GdAlO3(100) on top of ZnAl2S4(110) / r²SCAN+rVV10 with HSE06 band edges (remark: 4f levels left out) / valence band offset of GdAlO3 with respect to ZnAl2S4: -0.47 eV / conduction band offset of GdAlO3 with respect to ZnAl2S4: 2.95 eV
C2/c SrAl4O7(100) on I-42d MgGeP2(001) / r²SCAN+rVV10 with HSE06 band edges / valence band offset of SrAl4O7 with respect to MgGeP2: -1.74 eV / conduction band offset of SrAl4O7 with respect to MgGeP2: 1.77 eV